DFT results

Zn2Hg2S3Te (space group Pmmm) by r2SCAN meta-GGA => ΔEf -0.2 eV per atom
V2CrSi6 (space group C222) by r2SCAN meta-GGA => ΔEf -0.4 eV per atom
YNi2 (space group Fd-3m) by GGA-PBEsol => ΔEf -0.4 eV per atom
tetragonal NbTl2CsSe4 (space group I-42m) by r2SCAN meta-GGA => ΔEf -0.9 eV per atom
orthorhombic Mo3NbC4 (space group Fmm2) by HSE06 hybrid DFT => ΔEf -0.2 eV per atom
L21 SnCuNi2 by DFT-LDA => ΔEf -0.2 eV per atom
monoclinic Sb3GaPAs3 (space group Cm) by GGA-PBEsol => ΔEf 0.1 eV per atom
Sc4N (space group Cmce) by TM => ΔEf -0.7 eV per atom
CaGaNO (space group Pca21) by HSE06 hybrid DFT => ΔEf -1.6 eV per atom
orthorhombic HfNa2Cs2S4 (space group C222) by GGA-PBEsol => ΔEf -1.3 eV per atom
trigonal CdZnNaKSbAs (space group P3m1) by DFT-LDA => ΔEf -0.4 eV per atom
HgMoO4 (space group I41/a) by HSE06 hybrid DFT (remark: doubtful: it includes the strain energy of another functional's geometry) => ΔEf -1.3 eV per atom
La4PtSeS2 (space group Imma), Imma order with 46% unlike pairs by r²SCAN+SOC (remark: doubtful: it includes the strain energy of another functional's geometry) => ΔEf -2.1 eV per atom
cubic SnTl2F6 (space group Fm-3m) by GGA-PBEsol => ΔEf -2.2 eV per atom
rhombohedral YCaB2O6 (space group R-3) by rSCAN (remark: doubtful: it includes the strain energy of another functional's geometry) => ΔEf -3.0 eV per atom
tetragonal CrCa2O3Br (space group P4/nmm) by DFT-LDA (remark: not the ground state) => ΔEf -2.7 eV per atom